When a Bi atom occupying a Ge lattice site in nickel germanate (I4_1/amd) (1 of 4 replaced) is calculated with DFT (PBEsol), the net spin moment of the cell is 15 μB and the largest spin moment on one atom is 1.495 μB.
We ran DFT (PBEsol) on a neutral O monovacancy (2-fold site) in BaZnCr2O8 (R-3) (36 atoms per supercell) and found that its net spin moment of the cell is 2 μB and its largest spin moment on one atom is 0.847 μB.